A surface Ga atom (bonded to 5 O; 2.7 Å below the adsorbate-free surface's top heavy atom) beside intact adsorbed AlCl3 on non-crystalline InGaZnO4 carrying 6.9 OH per nm² of surface (coverage 0.86 per nm²) was studied in r²SCAN ΔSCF on r²SCAN+rVV10 geometries (remark: its lab check passed, but had no case like this; one small patch, and a learned potential made the glass; the surface is metastable, as it has a lower form; a bond of the surface opens), where its gallium 2p3/2 core-electron binding energy shift (ΔCEBE) from the same level in the substrate equals 0.56 eV, its initial-state contribution to the substrate-referenced gallium 2p3/2 binding-energy shift equals 0.24 eV and its final-state (screening) contribution to the Ga 2p3/2 binding energy shift from the substrate line equals 0.32 eV.

Within HSE06-D3(BJ)//r²SCAN+rVV10, (cyclopentadienyl)tris(dimethylamido)hafnium adsorbed on a full inhibitor layer of 2,2,6,6-tetramethyl-3,5-heptanedione (enol) (bound by Hthd + OH* → C11H19O2* + H2O; 1.4 per nm²) on non-crystalline SiO2 with 4.1 surface OH groups per square nanometer (1.45 nm² cell) (remark: not checked against measurements; one patch of a glass that a learned potential made; the reference layer relaxed to a lower form; the slab has a lower form) is found to have a non-dissociative adsorption energy (negative if bound) of -0.93 eV.

Within r²SCAN+rVV10, monoclinic (P21/c) HfO2 with Al on 12.5% of the cation sites, Si on 6.25% of the cation sites and compensating vacancies on 3.12% of the O sites (stress-free, one quasi-random Hf26Al4Si2O62 cell) (remark: not checked against measurements) is found to have a Hill-averaged bulk modulus of 191 GPa and a polycrystalline shear modulus in the Hill approximation of 82 GPa.

a substrate-free Hf0.5Zr0.5O2 film 6 cation layers thick, cut parallel to the (001) plane of the tetragonal P42/nmc crystal (indexed on a 3.6 × 3.6 × 5.2 Å cell, Hf and Zr in alternate planes, with 4 H2O taken up on each face per 26 Å² cell) was studied in r²SCAN+rVV10 (remark: not checked against measurements), where its bulk energy difference ΔE, parent phase minus monoclinic (P21/c) phase equals 94.5 meV per cation.

Within ωB97M-V//ωB97X-D3(BJ), neutral loss of CO on electron ionization of gaseous IrF(CO)3 (products: IrF(CO)2⁺ + CO + 2 e⁻) (remark: not checked against measurements) is found to have a 0 K thermochemical threshold energy of 10.80 eV.

A Zn atom (bonded to 4 O; 3.17 Å from the defect) at an O vacancy (charge +2; the missing O was bonded to 2 In and 2 Zn; nearest metals In at 1.6 Å, Zn at 2.8 Å, In at 2.8 Å, Zn at 3.2 Å and Zn at 3.2 Å) in amorphous indium zinc oxide with an atomic In:Zn ratio of 1:3 was studied in r2SCAN (remark: such values missed their lab check; a learned potential made the glass; includes a lasting rearrangement of the glass), where its ⁶⁷Zn quadrupolar coupling constant C_Q equals 28.4 MHz and its quadrupole asymmetry parameter η equals 0.54.

Within r²SCAN+rVV10, a Ta atom occupying a Ge lattice site in alpha-germanium(II) telluride (remark: the spin is unsure) is found to have a number of unpaired electrons in the +3 charge state of 0.0, a number of unpaired electrons in the +2 charge state of 1, a number of unpaired electrons in the +1 charge state of 2, a Ta site-projected magnetic moment inside the PAW augmentation sphere, defect charge +2 of 0.39 Bohr magnetons and a Ta site-projected magnetic moment inside the PAW augmentation sphere, defect charge +1 of 0.83 Bohr magnetons.

Within scalar-relativistic ωB97M-V, an isolated pair of neutral Ge and Pb atoms (lowest electronic state found, spin-unrestricted) (remark: unlike r2SCAN's) is found to have a N_α − N_β at R = 0.4 Å of 2 and a N_α − N_β at R = 0.45 Å of 2.

A free-standing 0.67 nm thick (111) film of Ir (space group Fm-3m) (3 atomic layers, with 7.8 H atoms/nm² adsorbed in an ordered layer on the top face) was studied in PBEsol on rescaled r²SCAN geometries (remark: this method missed its lab check on elements' work functions), where its mean work function φ (upper and lower surfaces) equals 5.44 eV.

a proton bound to O at the 180° domain wall on (010) in polar orthorhombic (Pca21) HfO2 (with the tetragonal pattern reversed and the polar layers in register, which is locally Pbca, charge +1, defect at (0.25, 0.75, 0.25) of the non-polar parent's cell, 3-fold O site, one defect per 53 Å² of wall, wall moving with oxygen staying in its cation tetrahedron) was studied in PBEsol on r²SCAN+rVV10 geometries (remark: not checked against measurements), where its total barrier to moving the same area of domain wall with no defect present equals 1.937 eV.

Within ωB97M(2)//PBE0-D3(BJ), the gas-phase reaction AlCpI2 → AlCpI + I (remark: not checked against measurements) is found to have a reaction enthalpy at 298 K of 313.8 kJ/mol.

the aqueous reaction of NH3 with Si(NH2)2(OH)–NHSiH3 (a molecular model of silicon nitride) to cleave the Si–N linkage (3 further explicit waters, etchant at 1 mol/L, associative path) was studied in ωB97M-V/C-PCM//B3LYP-D4 (remark: this method missed its lab check), where its ΔG_TS4 relative to the sum of the isolated reactants (Si-N scission, T = 25 °C) equals 96.3 kJ/mol and its G(product complex) − G(separated reactants) at 25 °C equals 29.7 kJ/mol.

the gas-phase reaction cyclo[C(CH2CH3)(SiCl3)CHCHCHCH] → cyclo[C(CHCH3)CHCHCHCH] + SiHCl3 was studied in rev-vdW-DF2//PBE0-D3(BJ) (remark: not checked against measurements), where its reaction enthalpy at 298 K equals 102.3 kJ/mol.

Within r2SCAN, Al on Zr's site paired with one Zr vacancy in Al3Zr (space group I4/mmm) (D023 structure) (remark: this method missed its lab check on diffusion in compounds; a lower path may exist) is found to have a migration barrier perpendicular to the c axis of 3.47 eV, a Q⊥c (formation plus migration), stoichiometric crystal at 300 °C of 7.10 eV, an E_m along c of 5.09 eV and an activation enthalpy for diffusion parallel to c, ΔH_f + ΔH_m, at stoichiometry and 300 °C of 8.72 eV.

A Zn atom (bonded to 4 O; 3.28 Å from the defect) at an O vacancy holding two H (charge 0; as two H on metals; the missing O was bonded to 1 In and 3 Zn; nearest metals Zn at 2.0 Å, Zn at 2.1 Å, In at 2.4 Å, Zn at 2.6 Å and Zn at 2.6 Å) in amorphous indium zinc oxide with an atomic In:Zn ratio of 1:5 was studied in LAK on r²SCAN geometries (remark: such values missed their lab check; a learned potential made the glass), where its ⁶⁷Zn quadrupolar coupling constant C_Q equals -15.8 MHz.

Within r²SCAN on r²SCAN+rVV10 geometries, the reaction Si-O + H2O → Si-OH + H-O of one molecule with one Si-O bond in a-La2Si2O7 (at one 1.64 Å bond picked as typical, with the attacked Si bonded to 4 O, and the leaving O to 1 Si and 2 La at angles of 95° and 118° to the bond) (remark: barely checked against measurements; a learned potential made the glass; other bonds change too; probably about 0.2 eV too low, to judge by coupled cluster on molecules; the search is unsure in glasses with a metal; the highest of 3 saddles; includes the molecule's move from another atom, where it may react more easily; a higher saddle may lie on the way) is found to have a barrier height from the molecule's lowest-energy configuration adjacent to the bond of 1.52 eV.